Calculated properties

r²SCAN on HSE06 geometries gives a pair made of substitutional Ca on the Hf site and substitutional Sn on the Hf site in monoclinic hafnium oxide [P21/c, #14] (charge -1, spin 1/2, about C1 symmetry, nucleus: O with 1 Sn at 2.00 Å, 1 Hf at 2.09 Å, 1 O at 2.16 Å and 1 Ca at 2.44 Å, with the most spin) (remark: this charge is never the stable one; the sign means little, as η is near 1) a quadrupole coupling eQVzz/h of ¹⁷O of 7.03 MHz.
r²SCAN on HSE06 geometries gives a pair made of substitutional Hf on the Al site and substitutional Zn on the Al site in corundum (alumina) (charge -1, spin 1/2, about C1 symmetry, nucleus: O with 3 Al at 1.82 to 1.94 Å and 1 Hf at 2.08 Å, 2.08 Å from the atom with the most spin) a quadrupole coupling eQVzz/h of ¹⁷O of -2.58 MHz and a net spin on the atom (in its Voronoi cell) of 0.070 electrons.
r²SCAN on HSE06 geometries gives Si on La's site next to Sr on La's site in hexagonal La2O3 [P-3m1] (charge +1, spin 1/2, about C1 symmetry, nucleus: O with 1 Si at 1.65 Å and 2 La at 2.62 to 2.73 Å, 2.8 Å from the atom with the most spin) (remark: a lower, rearranged state exists) a quadrupole coupling eQVzz/h of ¹⁷O of -2.52 MHz and a net spin on the atom (in its Voronoi cell) of 0.076 electrons.
r²SCAN on HSE06 geometries predicts that substitutional Te on the O site in alpha-quartz silica [P3221, #154] (charge +1, spin 1/2, about C1 symmetry, nucleus: O with 2 Si at 1.63 Å, 3.11 Å from the atom with the most spin) has a quadrupole coupling eQVzz/h of ¹⁷O of -4.92 MHz and a net spin on the atom (in its Voronoi cell) of 0.054 electrons.
r²SCAN on HSE06 geometries predicts that a pair made of substitutional N on the O site and substitutional Y on the Ti site in anatase titanium dioxide [I41/amd, #141] (charge -1, spin 1/2, about C2v symmetry, nucleus: O with 2 Ti at 1.85 to 1.93 Å and 1 Y at 2.14 Å, 2.73 Å from the atom with the most spin, mean of 2 alike) (remark: this charge is never the stable one) has a quadrupole coupling eQVzz/h of ¹⁷O of -0.49 MHz and a net spin on the atom (in its Voronoi cell) of 0.004 electrons.
r²SCAN on HSE06 geometries gives substitutional Cd on the Sn site in cassiterite (tin dioxide) (charge 0, spin 1, about D2h symmetry, nucleus: O with 2 Sn at 2.04 Å and 1 Cd at 2.12 Å, 3.02 Å from the atom with the most spin, mean of 2 alike) a quadrupole coupling eQVzz/h of ¹⁷O of 7.91 MHz and a net spin on the atom (in its Voronoi cell) of 0.212 electrons.
r²SCAN on HSE06 geometries gives a pair made of substitutional Ti on the Mg site and H at an interstitial site in MgO (magnesium oxide) (charge -1, spin 1, about C3v symmetry, nucleus: O with 5 Mg at 2.05 to 2.12 Å and 1 Ti at 2.23 Å, 2.23 Å from the atom with the most spin, mean of 3 alike) a quadrupole coupling eQVzz/h of ¹⁷O of -0.14 MHz and a net spin on the atom (in its Voronoi cell) of 0.035 electrons.
DD-PBE0 on HSE06 geometries predicts that Mg on Zr's site next to interstitial H in monoclinic ZrO2 [P21/c] (charge 0, spin 1/2, about C1 symmetry, nucleus: O with 1 Mg at 2.12 Å and 3 Zr at 2.15 to 2.26 Å, 2.61 Å from the atom with the most spin) (remark: this charge is never the stable one; the sign means little, as η is near 1) has a quadrupole coupling eQVzz/h of ¹⁷O of -0.78 MHz.